{"formula": "a-SiO2 with an areal fluorine density of 4.1×10¹⁴ cm⁻²", "case": "etch step (*O)2SiF2 + CF3(g) → (*O)SiF2• + *OCF3 (CF3• breaking the Si-O back bond, from the O side; once the site has reacted with 1 HF), initial bond lengths at one Si site: Si–F 1.56 and 1.57 Å, Si–O 1.60 and 1.60 Å, cell area 1.45 nm²", "xc": "transition-state theory on ωB97M-V//r2SCAN+rVV10", "remark": "r2SCAN+rVV10 missed its lab check on barriers; one patch of a glass that a learned potential made; one site of one small amorphous model; semilocal DFT tends to lower or remove radicals' barriers; the surface is metastable, as it has a lower form", "log10 k_ads→TS (s⁻¹) at 25 °C, adsorbed state as reactant": -49.8, "log10 k_ads→TS (s⁻¹) at 250 °C, adsorbed state as reactant": -23.3, "log10 k_ads→TS (s⁻¹) at 600 °C, adsorbed state as reactant": -9.2}
{"formula": "monoclinic HfO2", "case": "W interstitial, overall spin moment 0 μB when the defect charge is +4, 1 μB when it is +3", "xc": "HSE06 hybrid DFT", "remark": "the spin is unsure; a lower electronic state was found; an unsure charge correction; such values missed their lab check", "relaxation energy in charge state +4, from the equilibrium geometry of charge state +3 [eV]": 0.99, "Huang–Rhys factor for lattice relaxation after the charge-state change +3 → +4, evaluated in charge state +4": 25, "effective vibrational quantum ħΩ at charge +4 along the generalized coordinate Q between charge states +4 and +3 [meV]": 33, "relaxation energy in charge state +3, from the equilibrium geometry of charge state +4 [eV]": 0.98, "Huang–Rhys factor for lattice relaxation after the charge-state change +4 → +3, evaluated in charge state +3": 25, "effective vibrational quantum ħΩ at charge +3 along the generalized coordinate Q between charge states +4 and +3 [meV]": 32}
{"formula": "O-precovered Ru(0001) (0.25 ML, hcp sites, 2×2)", "case": "Hf atom (bonded to 4 O, and to O of the surface) of intact adsorbed Hf(OtBu)4, areal coverage of 0.57 per square nanometer", "xc": "r2SCAN ΔSCF on r2SCAN+rVV10 geometries", "remark": "its lab check passed, but had no case like this; its calibration, in a metal, may not carry over; a bond of the surface opens; less sure for a transition metal in a compound", "Hf 4f7/2 BE (vs. EF, one-point calibration to experiment) [eV]": 15.79}
{"formula": "CoSi2", "sg": "Fm-3m", "case": "Rh interstitial", "xc": "r2SCAN meta-GGA", "remark": "not checked against measurements; it pushes an atom of Co off its site", "heat of solution of Rh from bulk rhodium [eV]": -0.81}
{"formula": "Si(100)-2×1 slab with the dangling bond of every dimer atom saturated by one H", "case": "reaction Si-H* + AlEt3 → Si-Et* + AlHEt2 (ligand's swap with surface hydrogen), 1.18 nm² supercell", "xc": "r2SCAN+rVV10", "remark": "its k-points omit Γ, so the gap may be too wide", "vacuum-referenced highest occupied level of the unreacted slab [eV]": -5.25, "slab LUMO energy relative to vacuum before the reaction step [eV]": -3.56, "highest occupied level of the slab relative to the vacuum level after the reaction and removal of any gaseous product [eV]": -5.05}
{"formula": "baddeleyite (ZrO2)", "case": "C replacing O next to Si replacing Zr, net charge +3, oxygen site of coordination number 3, defect symmetry C1", "xc": "HSE06 at r2SCAN's lattice", "average C–O bond length over 2 bonds to the defect C [angstrom]": 1.348, "average Si–O bond length over 2 bonds to the defect Si [angstrom]": 1.725}
{"formula": "thermal ALD of RuAl on Al-terminated RuAl(100) from Ru(tmm)(CO)3, then AlH3(N(CH3)3)", "case": "doses: 10 Pa for 2 s then 100 Pa for 10 s, with 5 s purges, tmm: trimethylenemethane", "xc": "a mean-field microkinetic model on r2SCAN+rVV10//rev-vdW-DF2 (worse than guessing on published processes)", "remark": "this model missed its lab check; growth from the precursor alone may be false; the model has no sink for the precursor's carbon, so any that stays limits growth; some by-products' volatility is assumed; the cycles deposit an excess of the co-reactant's metal, with solid Al2O3 favoured; the co-reactant alone keeps depositing its own metal", "net areal density of Ru atoms added per cycle at 300 °C [atoms/nm²]": 0.00}
{"formula": "Zr monomer at an A step (square microfacet) on Rh(111)", "xc": "transition-state theory on r2SCAN+rVV10 with PBEsol's prefactor", "remark": "this method missed its lab check on barriers; the slab's magnetism may be an artefact", "edge-diffusion jump rate per path along the base of the step at 25 °C [s⁻¹]": 1.5e+06, "edge-diffusion jump rate per path along the base of the step at 100 °C [s⁻¹]": 2.8e+07, "edge-diffusion jump rate per path along the base of the step at 250 °C [s⁻¹]": 7.5e+08, "edge-diffusion jump rate per path along the base of the step at 400 °C [s⁻¹]": 4.7e+09}
{"formula": "7.5 Br/nm² adsorbed on the initially bare 4H-SiC (11-20) surface", "case": "1.07 nm² surface cell", "xc": "r2SCAN+rVV10", "total number of ruptured back bonds in the cell": 0}
{"formula": "gas-phase ligand exchange Ir(cod)Cp + Al(CH3)3 → Ir(CH3)(cod) + Al(CH3)2Cp", "case": "cod: 1,5-cyclooctadiene", "xc": "ωB97M-V//ωB97X-D3(BJ)", "remark": "not checked against measurements; the saddle lies below the separated products; part of the path wasn't followed, so the barrier may be higher", "ΔH‡(298 K) relative to separated reactants on the singlet surface [kJ mol⁻¹]": 44.7}
{"formula": "amorphous In-Zn oxide (In:Zn = 1:1)", "case": "O atom (bonded to 4 In; 2.63 Å from the defect) at an O vacancy holding two H (charge 0; as two H on metals; the missing O was bonded to 3 In and 1 Zn; nearest metals Zn at 1.9 Å, In at 2.1 Å, In at 2.2 Å, In at 2.8 Å and In at 3.0 Å)", "xc": "HSE06 on r2SCAN geometries", "remark": "such values missed their lab check; a learned potential made the glass", "C_Q(¹⁷O) [MHz]": 2.73}
{"formula": "Pca2₁ Hf0.5Zr0.5O2 with 3.12% Sr on cation sites, compensated by vacancies on 1.56% of O sites", "case": "(111) film with εxx = εyy = +1% in the film plane, one Zr16Hf15SrO63 SQS supercell, all polar units switched together via the tetragonal phase", "xc": "DFT (PBEsol)", "remark": "the same calculation in r2SCAN+rVV10 missed its lab check; real films switch at far lower fields", "forward intrinsic coercive field (maximum-slope estimate from the switching path) [MV/cm]": 10.2, "intrinsic switching field from the maximum slope of the energy path, backward [MV/cm]": 7.7}
{"formula": "(0001)-oriented β-Si3N4 with 6.0 NH2 and 6.0 NH surface species per nm²", "case": "band of the wag of NH2 bonded to Hf and Si (the 3rd highest in wavenumber of 3 such; one mode per cell) at the reacting site after the step N-H* + HfCl4 → N-HfCl3* + HCl, cell area 1.5 nm²", "xc": "r2SCAN+rVV10", "remark": "the product may have lower forms; less sure, as it couples to atoms that were held", "weight of the assigned motion in the band [%]": 76}
{"formula": "adsorbed SiCl4 on the Si-terminated (111) surface of NiSi2 at a preadsorbed Si coverage of 13.0 atoms nm⁻²", "case": "surface cell area 1.15 nm²", "xc": "RPBE//rev-vdW-DF2", "remark": "the same calculation in rev-vdW-DF2 missed its lab check on clean surfaces", "adsorption energy (negative values indicate binding) [eV]": 0.24, "change in adsorbate binding energy from the clean surface (positive = weakened, negative = strengthened) [eV]": 0.01}
{"formula": "α-Al2O3", "sg": "R-3c", "case": "Mg on Al's site next to Zr on Al's site, charge 0, atom: O with 2 Al at 1.81 to 1.91 Å, 1 Zr at 1.95 Å and 1 Mg at 2.13 Å, 2.0 Å from the defect", "xc": "r2SCAN ΔSCF", "remark": "such values missed their lab check", "ΔBE(O 1s) vs. defect-free bulk [eV]": -0.09, "initial-state term of ΔEB(O 1s) (defective minus perfect crystal) [eV]": 0.17, "final-state contribution to the O 1s core-level shift relative to the perfect crystal [eV]": -0.26}
{"formula": "hydroxylated ZnO(0001) (wurtzite) with 5.6 μ-OH per nm²", "case": "reaction O-H* + InCl3 → O-InCl2* + HCl (first ligand exchange), 1.08 nm² supercell", "xc": "r2SCAN+rVV10", "remark": "this method missed its lab check on barriers; the polar slab has an unscreened field; the saddle may be that of another motion", "energy barrier from an intermediate [eV]": 2.30, "TS energy relative to isolated reactants [eV]": -1.47, "reverse energy barrier starting from an intermediate [eV]": 1.09, "overall kinetic barrier (largest E_later − E_earlier over all pairs of states, counting desorption) [eV]": 2.76}
{"formula": "AlAs", "sg": "F-43m", "case": "[111] tensile test at a constant confining pressure of 8 GPa, other stresses relaxed, stress and strain measured from the hydrostatically compressed state", "xc": "r2SCAN meta-GGA", "volume change at 15% tensile strain [%]": 8.5, "volume change at 17.5% tensile strain [%]": 10.4, "volume change at 20% tensile strain [%]": 12.3, "volume change at 22.5% tensile strain [%]": 14.5, "volume change at 25% tensile strain [%]": 16.9}
{"formula": "CoSi", "sg": "P2_13", "case": "S interstitial, additional low-lying site, S located 0.85 Å from the nearest unrelaxed Co position and adjacent to 3 Co and 2 Si, host Co relaxed away from the lattice sites", "xc": "r2SCAN meta-GGA", "remark": "not checked against measurements; the small cell strains the interstitial, raising its energy", "ZPE-uncorrected site energy measured from the r2SCAN-preferred sulfur site (coordination of 3 Co and 2 Si, host silicon displaced off the lattice sites) [eV]": 0.13}
{"formula": "zincblende BP", "case": "Si interstitial, net charge +2 e", "xc": "PBEsol (partly with r2SCAN force constants) + T-matrix", "remark": "not checked against measurements; from a small supercell, whose images affect the defect strongly; the force constants are rough", "lowest resonant phonon-scattering frequency, sharp or broad, from the scattering phase shifts [THz]": 5.9}
{"formula": "NbAl3", "sg": "I4/mmm", "case": "bound B–vacancy pair, with the vacancy on the Al site,, symmetry-distinct Al site of lowest energy, 4 B–Nb and 8 B–Al contacts, vacancy creation included, B via conversion of B2H6 to H2, elemental Al reservoir", "xc": "RPBE on rescaled r2SCAN geometries", "remark": "not checked against measurements", "heat of solution without zero-point correction [eV]": 1.96, "energy of solution corrected for zero-point vibrations using r2SCAN frequencies [eV]": 1.58}
{"formula": "gas-phase dissociation Hf(NiPr2)(OMe)3⁻ → Hf(OMe)3 + NiPr2⁻", "xc": "ωB97M-V//ωB97X-D3(BJ)", "remark": "not checked against measurements; the ion is at best metastable", "dissociation energy (T = 0 K) [eV]": 2.55}
{"formula": "(V_O + H) complex near the SiO2/4H-SiC interface, polar faces", "case": "0.7 Å into the a-SiO2 from interface 2, (000-1) C face of 4H-SiC in contact with SiO2", "xc": "HSE06 hybrid DFT", "remark": "one site in one model; not checked against measurements", "passivation reaction energy referenced to H2 molecules, with the Fermi level at midgap of 4H-SiC (negative = exothermic) [eV]": 0.00}
{"formula": "Mo/o-HfO2/Mo stack in short circuit ((001)-oriented Pca2_1 film, (110)-oriented metal)", "case": "8 cation planes thick, bcc Mo strained to fit the film, abrupt single-domain model, polarization counted from cubic fluorite, polarized from bottom to top, with one O moved from the film's outermost layer into the electrode at the bottom interface, one per 79 Å², neutral cell", "xc": "RPBE on r2SCAN+rVV10 geometries", "remark": "the same calculation in r2SCAN+rVV10 missed its lab check", "energy cost of moving the O atom from the film into the electrode [eV]": 2.95}
{"formula": "a parallel bilayer of MgBr2 on ZrSe2 sliding from AbC AbC to AbC BcA stacking", "case": "sites lettered from the bottom, anions in capitals, strained to a common lattice", "xc": "DFT-LDA", "remark": "not checked against measurements; the LDA lacks long-range dispersion", "interlayer binding energy (AbC AbC stacking) [meV/Å²]": 9.42}
{"formula": "ordered Hf0.5Zr0.5O2", "sg": "Pc", "case": "W replacing Hf next to a H interstitial, spin magnetic moments of 1 and 2 μB in charge states 0 and -1, respectively, metastable in charge state -1", "xc": "HISS", "remark": "the carrier changes its orbital on the way; one vibration describes it poorly; the host also self-traps holes; such barriers missed their lab check, and real ones can be far lower", "Marcus hole-capture barrier, q = -1 [eV]": 1.47}
{"formula": "ordered PbZr0.5Ti0.5O3", "sg": "R3m", "case": "Cd replacing Pb, at the 3a Wyckoff position with 9 O nearest neighbours, average distance 2.77 Å", "xc": "DD-RSH-CAM", "remark": "this charge state isn't settled", "r_min(Cd–O), charge state q = +4 [angstrom]": 2.28, "off-center displacement of Cd (charge state +4) [angstrom]": 0.50, "r_min(Cd–O), charge state q = +3 [angstrom]": 2.27, "off-center displacement of Cd (charge state +3) [angstrom]": 0.57, "r_min(Cd–O), charge state q = +2 [angstrom]": 2.27, "off-center displacement of Cd (charge state +2) [angstrom]": 0.43}
{"formula": "lone cesium adatom on suspended monolayer 1H-MoSe2 with one Mo vacancy and its entire first Se coordination shell of six atoms also vacant", "xc": "r2SCAN+rVV10", "remark": "this method missed its lab check; the empty opening is metastable", "binding energy at the most stable site, relative to the free atom (positive = bound) [eV]": 3.71, "energy at the top of the pass-through barrier, relative to the atom far from the sheet [eV]": -2.41, "energy change on moving one Cs atom from the bulk to its most stable site [eV]": -2.93, "E_f of the penetration transition state (μ_Cs = bulk Cs) [eV]": -1.63, "energy relative to an adatom on the pristine sheet at its deepest site [eV]": -1.88, "energy at the through-sheet saddle point with respect to an adatom on the defect-free sheet [eV]": -0.57}
{"formula": "surface reaction WOCl4_ad → WOCl3_ad + Cl_ad on Si-terminated WSi2(112) (tetragonal phase) in the presence of 7.2 coadsorbed H per nm²", "case": "surface cell area 1.24 nm²", "xc": "r2SCAN+rVV10//rev-vdW-DF2", "remark": "the same calculation in rev-vdW-DF2 missed its lab check on clean surfaces' barriers; the layer rearranges into a higher form than its reference, and a lower one may exist; the clean surface was searched harder than the layer; DFT didn't follow the whole path; the clean surface's value is doubtful; it binds differently on the clean surface", "change in transition-state energy from the clean surface, with both energies relative to the gas [eV]": 1.16}
{"formula": "amorphous Ga-Zn-O with Ga:Zn = 1:5", "case": "nearest metal to an H on metal at an O vacancy holding two H (charge 0)", "xc": "r2SCAN ΔSCF", "remark": "not checked against measurements; a learned potential made the glass; most sites include a lasting rearrangement of the glass", "highest Zn 2p core-level shift among 10 Zn sites, relative to the mean Zn 2p binding energy of the defect-free film [eV]": 0.68, "Zn 2p binding energy shift scatter (1σ, 10 sites where the selected atom is Zn) [eV]": 0.31}
{"formula": "encounter complex in the gas-phase protolytic reaction of BBr2OH with H2O yielding BBr(OH)2 and HBr", "case": "2S+1 = 1", "xc": "PW6B95-D3(BJ)//ωB97X-D3(BJ)", "remark": "not checked against measurements", "298 K enthalpy referenced to the isolated reactants [kJ mol⁻¹]": -32.3}
{"formula": "near-interface Ga dangling bond with three N back-bonds at SiO2 on both polar faces of GaN", "case": "0.7 Å into the GaN from interface 1, the Ga face, (0001), of GaN against SiO2, total charge 0, reaction: among the atoms of Ga-F + H2O, a step that breaks Ga-O, Ga-F and O-H and forms Ga-O, Ga-O and F-H", "xc": "r2SCAN meta-GGA", "remark": "one path at one site in one model; an end point may not be fully relaxed; may include a change elsewhere in the stack; the path dips below its end; not checked against measurements", "E_final − [E(isolated neutral passivated site) + E(H2O, gas)] [eV]": -0.20}
{"formula": "fluorinated (111) surface of cubic bixbyite In2O3, 3.4 F atoms/nm²", "case": "reaction In* + 3 F* + 3 SiI4(g) → In vacancy + InI3(g) + 3 SiFI3(g) at a top In atom (originally bonded to 3 O and 3 F), 1.78 nm² surface cell", "xc": "r2SCAN+rVV10", "remark": "this method missed its lab check on which materials etch", "energy of the overall reaction per atom removed [eV]": 2.04}